First-principles data

Ti₂CN (Cmmm), +1.2% shear strain between [001] and [100]
functional: PBEsol
DOS within ~0.4 eV of EF: 0.312 states/eV per atom
strain energy: 0.830 meV/atom
σ_shear: 2.336 GPa

AgNaCl₂ (P3̄m1), -0.75% biaxial strain in the (0001) plane
functional: GLLB-SC
average electron effective mass: 0.47 m₀